Calculated properties

N on O's site in amorphous In2O3 (at an O site originally bonded to In at 2.12 Å, In at 2.13 Å, In at 2.26 Å, In at 2.36 Å) was studied in HSE06 (remark: a learned potential made the glass; not checked against measurements, and a related check on crystals missed; a single hole may be bound too weakly; one site in one model), where its U_eff equals -0.33 eV.
Within r2SCAN+rVV10, t-phase ZrO2 (P42/nmc) with 3.12% Mg (cation-site basis) and 1.56% compensating O vacancies (O-site basis) (clamped to the polar phase's (111) plane at -1% biaxial strain, in its own lowest orientation, one quasi-random Zr31MgO63 cell) (remark: not checked against measurements) is found to have a minimum pseudocubic lattice parameter of 5.070 Å, an intermediate pseudocubic lattice constant of 5.072 Å and a longest pseudocubic lattice parameter of 5.186 Å.
an isolated pair of neutral Ne and Re atoms (lowest electronic state found, relative to the separate atoms) was studied in scalar-relativistic Hartree-Fock (remark: not checked against measurements; lacks spin-orbit coupling, which matters here), where its interaction potential at an internuclear distance of 0.9 Å equals 127.5 eV, its interaction potential at an internuclear distance of 1 Å equals 83.67 eV, its interaction potential at an internuclear distance of 1.1 Å equals 55.84 eV, its interaction potential at an internuclear distance of 1.2 Å equals 37.07 eV, its interaction potential at an internuclear distance of 1.3 Å equals 24.63 eV and its interaction potential at an internuclear distance of 1.4 Å equals 16.75 eV.
Within ωB97X-D3(BJ), gaseous WBr2⁻ (sextet, anion of: tungsten dibromide) (remark: a ground state's spin is unsure) is found to have an ω_harm (mode 1 of 4, numbered by increasing wavenumber) of 39 cm⁻¹, an ω_harm (mode 2 of 4, numbered by increasing wavenumber) of 40 cm⁻¹, an ω_harm (mode 3 of 4, numbered by increasing wavenumber) of 187 cm⁻¹ and an ω_harm (mode 4 of 4, numbered by increasing wavenumber) of 226 cm⁻¹.
perovskite SrZrO3 ((111) film at +2% biaxial strain, space group P21/c, pseudocubic axes a ≤ b ≤ c, single domain at 0 K and fixed strain) was studied in LDA (remark: not checked against measurements), where its average static dielectric constant equals 36.8, its static dielectric constant εs normal to the film plane equals 33.3, its total (electronic + ionic) dielectric constant along a equals 34.8, its static dielectric constant along b equals 34.8 and its static dielectric constant along c equals 40.9.
Within harmonic transition-state theory on RPBE//rev-vdW-DF2, the transfer of one H atom from SiH3N(C(CH3)(NCH(CH3)2))(CH(CH3)2)* to the Si-terminated NiSi2(111) surface, leaving SiH2N(C(CH3)(NCH(CH3)2))(CH(CH3)2)* (remark: the reactant is unbound in this method, so this means little) is found to have a lg(k_fwd/s⁻¹) at 200 °C of -4.4, a lg(k_fwd/s⁻¹) at 300 °C of -1.8 and a lg(k_fwd/s⁻¹) at 400 °C of 0.0.
Within r2SCAN+rVV10, a slab model of the orthorhombic Pca21 ZrO2 (110) surface (free-standing, 5 cation layers) (polar axis c, bare) (remark: not checked against measurements) is found to have a mean M–(μ_2-O) bond distance on the face with the higher vacuum energy level of 2.03 Å, an avg. O Bader charge (bound to 2 cations, higher-E_vac face) of -1.28 e, a mean M–(μ_3-O) bond distance on the face with the higher vacuum energy level of 2.15 Å and an avg. O Bader charge (bound to 3 cations, higher-E_vac face) of -1.33 e.
Within ωB97X-D3(BJ), gaseous WF4(NH2)⁺ (singlet, cation of: amidotetrafluorotungsten) is found to have a zero-point energy of 0.994 eV, a lowest normal-mode frequency (harmonic) of 126 cm⁻¹ and a highest vibrational frequency in the harmonic approximation of 3610 cm⁻¹.
Within r2SCAN, LiAg2Al (Fm-3m) (remark: not checked against measurements) is found to have an AFS (sum of spin-up and spin-down) of 34.9 Å⁻², an average carrier speed at the Fermi level of 13.1 ×10⁵ m/s and a N(EF) of 0.260 states/(eV atom).
Within RPBE//rev-vdW-DF2, RuH2(PF3)4 adsorbed on CO-precovered Ru(0001) with 5.7 CO per nm² (1.59 nm² cell) (remark: the same calculation in rev-vdW-DF2 missed its lab check on clean surfaces; it may split as it lands) is found to have an Ead (negative = bound) of 1.91 eV.
Cleavage along the (10-11) plane of Si3N4 (P6_3/m) (β-Si3N4-type structure, cut between atomic planes 0.26 Å apart, with N outermost on both sides) was studied in r2SCAN (remark: on a k-mesh that may miss the band edges), where its calculated band-gap energy at an unrelaxed cleavage opening of 1.4 Å equals 0.72 eV, its calculated band-gap energy at an unrelaxed cleavage opening of 1.9 Å equals 0.20 eV, its calculated band-gap energy at an unrelaxed cleavage opening of 2.6 Å equals 0.24 eV and its calculated band-gap energy at an unrelaxed cleavage opening of 3.6 Å equals 0.27 eV.
the gas-phase dissociation WOCl4⁻ → WCl4 + O⁻ was studied in ωB97M-V//ωB97X-D3(BJ) (remark: not checked against measurements; unsure, as CCSD(T) disagrees), where its dissociation energy (T = 0 K) equals 8.20 eV.
Within r2SCAN, slip by 1/2[1-10] on the (111) plane in CdTe (F-43m) (in the shuffle set, with 10×10²⁰ free holes per cm³) (remark: not checked against measurements) is found to have an unstable SFE with both in-plane and out-of-plane relaxation of 390 mJ/m² and a normalised shear displacement at the peak of the γ-line, relaxed laterally and along the normal of 0.5.
tetragonal (P42/nmc) Hf0.5Zr0.5O2 with Gd on 3.12% of the cation sites and F on 1.56% of the anion sites (stress-free, one quasi-random Zr16Hf15GdO63F cell) was studied in LDA (remark: not checked against measurements), where its minimum pseudocubic lattice parameter equals 5.029 Å, its intermediate pseudocubic lattice constant equals 5.032 Å and its longest pseudocubic lattice parameter equals 5.116 Å.
the sublimation 1/2 Ga2(NHtBu)2Cl4(s) → GaC4Cl2H10N(g) (molecular crystal, space group P21/c, 2 formula units per primitive cell) was studied in rev-vdW-DF2 (remark: this method missed its lab check on differences between like compounds), where its ΔE_ZPE (gas minus crystal) equals -6.3 kJ mol⁻¹.
Within HSE06-D3(BJ)//r2SCAN+rVV10, the reaction Cu(N2H4)* + N2H4(g) → Cu(N2H4)2* at a top Cu atom (originally bonded to 4 Cl) on CuCl2(001) slab (1.67 nm² cell) (remark: not checked against measurements; a lower magnetic state may exist; a state may be metastable; its electronic state is in doubt) is found to have an energy change on ligand uptake of -1.47 eV.